1. amorphous InGaZnO4 with a low mass density of 5.53 g cm⁻³, O atom (bonded to 1 In, 1 Ga and 1 Zn at 1.79 to 2.06 Å), sample 7, generated by quenching, no defect introduced: r²SCAN with semicore states (remark: such values missed their lab check; a learned potential made the glass) C_Q (e²qQ/h) of ¹⁷O 5.31 MHz
2. single Cu adatom on Ta(110) with 0.25 ML Ti substituted into the top layer: DFT (PBEsol) (remark: not checked against measurements; the added element's arrangement is assumed) ΔE_hop, easy direction 0.359 eV
3. dissociation of adsorbed MoOCl4 into adsorbed MoCl4 and O on NH-precovered Mo(110) (10.7 NH per nm²), supercell area of 1.12 nm²: harmonic transition-state theory on rev-vdW-DF2 (remark: this method missed its lab check on clean surfaces' barriers; the layer rearranges into a higher form than its reference, and a lower one may exist; may be too fast, as any rise to the separated fragments isn't counted) log10 of the forward rate constant in s⁻¹ at 200 °C 5.0, log10 of the forward rate constant in s⁻¹ at 300 °C 6.4, log10 of the forward rate constant in s⁻¹ at 400 °C 7.4, base-10 logarithm of the reaction probability per incident gas molecule at 300 °C, if not blocked by the layer 0.0
4. amorphous Ga2O3 (a-Ga2O3), Ga atom (bonded to 5 O; 2.81 Å from the defect) at an O vacancy holding two H (charge +2; as one H on metal and a hydroxyl; the missing O was bonded to 3 Ga; nearest metals Ga at 1.8 Å, Ga at 1.9 Å, Ga at 2.4 Å, Ga at 3.1 Å and Ga at 3.5 Å): DFT (r2SCAN) (remark: not checked against measurements; a learned potential made the glass; without the cell's charged background, about 0.2 eV higher per unit of positive charge; with the core hole its sign may differ) initial-state Ga 1s binding energy relative to the average for gallium in the defect-free film -0.04 eV, initial-state chemical shift of the Ga 1s XPS binding energy from the same atom's defect-free value 0.17 eV
5. fluorine interstitial defect in a-In-Zn-O, In/Zn = 1/1, Fermi energy at E_C, chemical potential set by ½F2: DFT (r2SCAN) (remark: a learned potential made the glass; not checked against measurements) std. dev. of formation energy over sites, q = -1 0.28 eV
6. distorted, bare (100) slab of cubic TaN, B atom (in B2H6; bonded to 4 H, and to Ta of the surface) of reacted B2H6 (rearranged), coverage = 0.65/nm2: PBEsol ΔSCF on r²SCAN+rVV10 geometries (remark: its lab check passed, but had no case like this; the thin slab distorts; the surface is metastable, as it has a lower form; the slab is probably too thin, so it may be 0.4 eV off; other products may be lower) E_B(B 1s) (E_F = 0, calibrated to one experimental line) 189.67 eV
7. polar orthorhombic (Pca21) ZrO2 with Sr on 6.25% of the cation sites and compensating vacancies on 3.12% of the O sites, with the dopants filling adjacent cation planes in turn, normal to the polar phase's b axis, unstressed Zr30Sr2O62 supercell, single-domain, long axis labelled 1, positive 3 along the polarization relative to the fluorite parent phase: DFT (r2SCAN) (remark: not checked against measurements) elastic modulus C44 80 GPa, elastic modulus C55 63 GPa, elastic modulus C66 95 GPa
8. gaseous TeMe, name: methyltellurium: r²SCAN-D4//ωB97X-D3(BJ) (remark: not checked against measurements) vertical IE 8.30 eV, adiabatic ionization energy (AIE) 8.31 eV, VEA 1.58 eV, EA (adiabatic) 1.61 eV, negative-ion vertical detachment energy 1.63 eV